orthorhombic Ti<sub>3</sub>Ni<sub>4</sub>Ge<sub>2</sub>SnSi (space group Imm2, No. 44) by TM → theoretical band gap 0.00 eV